Computed values

We ran r2SCAN meta-GGA on Cu3AgI4 (space group P-43m) and found that its calculated energy band gap is 1.56 eV. When HfPtS4 (space group P2/m) is calculated with GW (G₀W₀@PBE) (remark: doubtful: the step to a band edge, which was taken from another method's bands, may not hold here), the calculated energy band gap is 1.34 eV.